{"formula": "Hf3Si2", "sg": "P4/mbm", "case": "Ga_Hf center (4-fold site), 1 in 18", "xc": "HSE06 hybrid DFT", "remark": "doubtful: it includes the strain energy of another functional's geometry", "ΔE_sub [eV]": 1.4}